Computed values

[r2SCAN] monoclinic RuPtGeSi (space group P2_1): shortest interatomic distance = 2.522 Å
[r2SCAN] antifluorite lithium selenide (space group Fm-3m), (110) face, 12.8 Å slab (remark: doubtful): shortest interatomic distance = 2.496 Å
[LDA] monoclinic AlGaAs2 (space group Cm): shortest interatomic distance = 2.433 Å
[r2SCAN] HfCoNiSi2 (space group C2/m): shortest interatomic distance = 2.220 Å
[PBE] monoclinic CrFeB8 (space group P2/m): shortest interatomic distance = 1.705 Å
[r2SCAN] monoclinic MgCd4STe4 (space group Cm): shortest interatomic distance = 2.560 Å
[r2SCAN] monoclinic cadmium metavanadate (space group C2/m): shortest interatomic distance = 1.639 Å
[LDA] monoclinic TiMoSi2 (space group P2_1/m): shortest interatomic distance = 2.472 Å
[r2SCAN] monoclinic NiCu5 (space group C2/m): shortest interatomic distance = 2.497 Å
[PBEsol] monoclinic BaScGa8 (space group C2/m): shortest interatomic distance = 2.500 Å
[PBEsol] scotlandite (lead sulfite): shortest interatomic distance = 1.543 Å
[PBE] Ca6AuMg (space group C2/m): shortest interatomic distance = 2.986 Å
[PBE] Bi2Sb2Se3Te3 (space group Cm): shortest interatomic distance = 2.826 Å
[PBEsol] monoclinic RuPdSi2 (space group P2_1): shortest interatomic distance = 2.428 Å
[PBEsol] monoclinic HZO (space group P2_1/m): shortest interatomic distance = 2.065 Å
[PBEsol] monoclinic Sc4InN5 (space group C2/m): shortest interatomic distance = 2.186 Å
[PBE] Li4GeSiS6 (space group Cm): shortest interatomic distance = 2.094 Å
[PBEsol] monoclinic aluminum tantalate (space group P2/c): shortest interatomic distance = 1.894 Å
[LDA] orthorhombic HInO2 (space group Pmn2_1), (100) face, 9.8 Å slab (remark: doubtful): shortest interatomic distance = 1.106 Å
[PBEsol] monoclinic RuCoGeSi (space group P2_1): shortest interatomic distance = 2.330 Å
[PBEsol] monoclinic Ti2SiGe (space group P2_1/m): shortest interatomic distance = 2.391 Å
[PBEsol] monoclinic SnSiO4 (space group P2_1/c): shortest interatomic distance = 1.742 Å
[PBEsol] monoclinic WMo2Ge4Si2 (space group C2/m): shortest interatomic distance = 2.607 Å
[PBE] monoclinic Pt2Ni3 (space group C2/m): shortest interatomic distance = 2.567 Å
[PBEsol] monoclinic palladium diantimonide (space group C2/c): shortest interatomic distance = 2.592 Å
[PBEsol] monoclinic RuNi7Si4 (space group C2/m): shortest interatomic distance = 2.242 Å
[PBEsol] monoclinic InGaN2 (space group Cm): shortest interatomic distance = 1.930 Å
[r2SCAN] HfTiMo2Si4 (space group C2/m): shortest interatomic distance = 2.484 Å
[PBEsol] monoclinic GeSn2N4 (space group P2_1/m): shortest interatomic distance = 1.832 Å
[PBE] monoclinic Ga5P4As (space group Cm): shortest interatomic distance = 2.382 Å
[r2SCAN] monoclinic Ga3AlAs2P2 (space group Cm): shortest interatomic distance = 2.363 Å
[PBEsol] bcc iron (space group Im-3m), (111) face, 8.9 Å slab (remark: doubtful): shortest interatomic distance = 2.299 Å